Calculated properties

Task: estimate the r²SCAN result for the AlPt2Y(10-10) surface (P6_3/mmc) (3.7 Å film).
Answer: work function 3.48 eV

Q: What does optB86b-vdW give for a neutral missing nickel atom in Mo7Ni (Im-3m) (32-atom cell) (remark: doubtful: the average over energy may be far from the value at the Fermi level itself, and can even change the other way)?
A: The density of states within about 0.4 eV of the Fermi level is 0.890 states/eV per atom.